Yb3S2F4 (I4/mmm) / GGA-PBE / formation energy -3.03 eV per atom